First-principles data

A pair made of a B-on-N antisite and a vacancy on the N sublattice in h-boron nitride (at the measured lattice, charge +1, atom: B with 2 N at 1.37 to 1.38 Å, 1.6 Å from the defect) was studied in PBEsol ΔSCF on r2SCAN geometries (remark: such values missed their lab check, which had only other elements), where its core-level B 1s binding-energy shift (relative to the perfect crystal) equals 1.83 eV.
Within r2SCAN ΔSCF on r2SCAN+rVV10 geometries, a B atom (in BCl; bonded to Cl, and to 3 O of the surface) of the adsorbed product of the step O-H* + O-BCl2* → (O)2BCl* + HCl (earlier: BCl3 binds at O-H and loses Cl as HCl) on hydroxylated α-Al2O3(0001) slab carrying 15.3 bridging OH groups per square nanometer of surface (adsorption density 0.73 nm⁻²) (remark: not checked against measurements; the product may have lower forms) is found to have a core-level B 1s binding-energy shift (relative to B bonded to 3 Cl in gaseous BCl3) of -3.33 eV, an initial-state part of the B 1s shift (relative to B bonded to 3 Cl in gaseous BCl3) of -2.63 eV and a final-state (screening) part of the B 1s shift (relative to B bonded to 3 Cl in gaseous BCl3) of -0.70 eV.
Within PBEsol ΔSCF on r2SCAN geometries, B on C's site next to S on C's site in C (Fd-3m) (charge +1, atom: B with 3 C at 1.56 Å and 1 S at 1.72 Å, part of the defect) (remark: such values missed their lab check, which had only other elements; one k-point can split like atoms by about 0.3 eV) is found to have a core-level B 1s binding-energy shift (relative to B on C's site at charge -1) of 3.10 eV.
Within PBEsol ΔSCF on r2SCAN+rVV10 geometries, a B atom (in B2H5; bonded to 4 H and B) of the adsorbed product of the step B2H6 → H* + B2H5* (B2H6 dissociates at its B-H bond) on bare Cu(111) (coverage 1.14 per nm²) (remark: not checked against measurements; the product may have lower forms) is found to have a core-level B 1s binding-energy shift (relative to B bonded to 4 H and B in gaseous B2H6, after adding the adsorbate-free surface's work function) of -3.12 eV.
Within PBEsol ΔSCF on r2SCAN geometries, a pair made of an Al substitutional on Si and a B substitutional on Si in 4H-carborundum (4H polytype, charge 0, on the Si site with 4 C at 1.88 to 1.89 Å and the Si site with 4 C at 1.89 to 1.90 Å, atom: B with 3 C at 1.60 to 1.66 Å, part of the defect) (remark: such values missed their lab check, which had only other elements; less sure, as charge may have moved towards the hole) is found to have a core-level B 1s binding-energy shift (relative to B on Si's site at charge -1) of 0.52 eV.
A B atom (bonded to 3 Cl, and to N of the surface) of intact adsorbed BCl3 on amorphous Si3N4 surface with F and NH densities of 4.3 and 4.3 nm⁻², respectively (adsorption density 0.86 nm⁻²) was studied in r2SCAN ΔSCF on r2SCAN+rVV10 geometries (remark: not checked against measurements; one small patch, and a learned potential made the glass; the surface is metastable, as it has a lower form), where its core-level B 1s binding-energy shift (relative to B bonded to 3 Cl in gaseous BCl3) equals -2.81 eV, its initial-state part of the B 1s shift (relative to B bonded to 3 Cl in gaseous BCl3) equals -1.45 eV and its final-state (screening) part of the B 1s shift (relative to B bonded to 3 Cl in gaseous BCl3) equals -1.36 eV.
Within HSE06 ΔSCF on r2SCAN geometries, a pair made of a B substitutional on Mg and a Sc substitutional on Mg in magnesia (charge +2, atom: B with 3 O at 1.40 to 1.41 Å and 3 Mg at 2.43 to 2.44 Å, part of the defect) (remark: such values missed their lab check, which had only other elements) is found to have a core-level B 1s binding-energy shift (relative to B on Mg's site at charge +1) of 0.25 eV.
Within r2SCAN ΔSCF, a pair made of a Si substitutional on As and a vacancy on the B sublattice in cubic boron monoarsenide (F-43m) (charge -2, atom: B with 1 Si at 2.02 Å and 3 As at 2.07 to 2.10 Å, 2.0 Å from the defect) (remark: such values missed their lab check, which had only other elements; one k-point can split like atoms by about 0.3 eV) is found to have a core-level B 1s binding-energy shift (relative to the perfect crystal) of -1.20 eV, an initial-state part of the B 1s shift (relative to the perfect crystal) of -1.22 eV and a final-state (screening) part of the B 1s shift (relative to the perfect crystal) of 0.02 eV.
Within RPBE ΔSCF on r2SCAN+rVV10 geometries, a B atom (bonded to 3 H, and to N and 2 Ti of the surface) of intact adsorbed BH3 on clean TiN(100) surface (adsorption density 0.86 nm⁻²) (remark: not checked against measurements) is found to have a core-level B 1s binding-energy shift (relative to B bonded to 3 H in gaseous BH3, after adding the adsorbate-free surface's work function) of -5.32 eV.
A B atom (in B2H6; bonded to 3 H, and to O of the surface) of reacted B2H6 (rearranged) on fluorinated monoclinic HfO2(001) surface with 7.6 bridging F atoms per nm² (adsorption density 0.95 nm⁻²) was studied in PBEsol ΔSCF on r2SCAN+rVV10 geometries (remark: not checked against measurements; one of several forms of this termination; the surface is metastable, as it has a lower form; other products may be lower), where its core-level B 1s binding-energy shift (relative to B bonded to 4 H and B in gaseous B2H6) equals -1.54 eV.
A B atom (bonded to 4 H and B; one of 2 alike) of gaseous diborane (B2H6) (isolated molecule) was studied in all-electron r2SCAN ΔSCF on r2SCAN+rVV10 geometries, where its core-level B 1s binding-energy shift (relative to B bonded to 3 Cl in gaseous BCl3) equals -3.18 eV.
A B atom (bonded to 3 H, and to Si and Co of the surface) of intact adsorbed BH3 on bare CoSi2(111), ending in a Si-Co-Si trilayer (coverage 0.91 per nm²) was studied in RPBE ΔSCF on r2SCAN+rVV10 geometries (remark: not checked against measurements), where its core-level B 1s binding-energy shift (relative to B bonded to 3 H in gaseous BH3, after adding the adsorbate-free surface's work function) equals -5.56 eV.
A B atom (in BCl2; bonded to 2 Cl, and to 2 O of the surface) of the adsorbed product of the step O-H* + BCl3 → O-BCl2* + HCl on hydroxylated wurtzite ZnO(10-10) with 3.0 on-top OH, 3.0 μ-OH and 3.0 H2O per square nanometre (adsorption density 0.75 nm⁻²) was studied in r2SCAN ΔSCF on r2SCAN+rVV10 geometries (remark: not checked against measurements; the product may have lower forms), where its core-level B 1s binding-energy shift (relative to B bonded to 3 Cl in gaseous BCl3) equals -2.34 eV, its initial-state part of the B 1s shift (relative to B bonded to 3 Cl in gaseous BCl3) equals -1.09 eV and its final-state (screening) part of the B 1s shift (relative to B bonded to 3 Cl in gaseous BCl3) equals -1.25 eV.
A B atom (bonded to 3 Cl, and to O of the surface) of intact adsorbed BCl3 on Si0.5Ge0.5(100) surface with OH bound to the Si atom and H to the Ge atom of each dimer, on alternating sides of the row (adsorption density 0.82 nm⁻²) was studied in HSE06 ΔSCF on r2SCAN+rVV10 geometries (remark: not checked against measurements; one random arrangement of the alloy), where its core-level B 1s binding-energy shift (relative to B bonded to 3 Cl in gaseous BCl3) equals -2.19 eV.